{"compound": "ordered ZnS0.5Se0.5", "space_group": "P3m1, no. 156", "system": "neutral Se on the S site (Se_S), 36-atom cell, from the pure elements", "method": "PBE+D3(BJ)", "remark": "doubtful: it includes the strain energy of another functional's geometry", "formation energy [eV]": 0.65}
{"compound": "cinnabar-type HgSe", "space_group": "P3121", "system": "(10-10) surface, 13.5 Å film", "method": "DFT (r2SCAN)", "electron affinity [eV]": 4.68}
{"compound": "BiSbSeTe2", "space_group": "R3m", "system": "sheet, 3 layers", "method": "PBE+D3(BJ)", "remark": "doubtful", "electron affinity [eV]": 4.45}
{"compound": "dhcp Al", "system": "neutral Al self-interstitial (Al_i), 36-atom cell", "method": "DFT (r2SCAN)", "density of states within about 0.4 eV of the Fermi level [states/eV per atom]": 0.357}
{"compound": "AlLaO3", "space_group": "I4/mcm, no. 140", "method": "DFT (PBE)", "lattice constant a [Å]": 5.395, "lattice constant c [Å]": 7.683}
{"compound": "AlGaO3(10-11) surface", "space_group": "R-3, no. 148", "system": "12.1 Å film", "method": "HSE06@PBE", "electron affinity [eV]": 3.89}
{"compound": "CaAl2Si2-type As2BaCd2", "method": "PET-OMat-S (machine-learned potential)", "volume [Å³/atom]": 28.5}
{"compound": "3C-SiC", "space_group": "F-43m", "system": "(110) surface, 15.4 Å film, hydrogen-capped", "method": "PBE0@PBE", "calculated band gap [eV]": 3.23, "measured": "bulk SiC (3C, F-43m): band gap 2.39 eV"}
{"compound": "Si4Sn3Ge", "space_group": "P-43m", "method": "PET-OMAD-S (machine-learned potential)", "volume [Å³/atom]": 25.4}
{"compound": "AsGaInSb(11-20) surface", "space_group": "R3m, no. 160", "system": "6.4 Å film", "method": "DFT (LDA)", "density of states within about 0.2 eV of the Fermi level [states/eV per atom]": 0.094}
{"compound": "CdI2-type HfS2", "system": "two-dimensional crystal, 1 layer", "method": "DFT (PBE)", "electron affinity [eV]": 5.24}
{"compound": "BiSb3Se2Te4", "space_group": "Pm", "method": "PBE+D3(BJ)", "formation energy [eV/atom]": -0.21}
{"compound": "FeMoSi2", "system": "(001) film, about 9 Å thick (on the ordered crystal's own axes)", "method": "DFT (PBEsol)", "work function [eV]": 3.92}
{"compound": "ordered Sn0.5Ge0.5Se", "space_group": "Pmc21, no. 26", "system": "two-dimensional crystal, 3 layers", "method": "HSE06@PBE", "calculated band gap [eV]": 1.03}
{"compound": "BaCuO3Sr(010) surface", "space_group": "Imm2, no. 44", "system": "4.0 Å film", "method": "DFT (LDA)", "density of states within about 0.2 eV of the Fermi level [states/eV per atom]": 0.705}
{"compound": "3R-AgInO2(11-20) surface", "system": "6.6 Å film", "method": "HSEsol", "electron affinity [eV]": 4.19}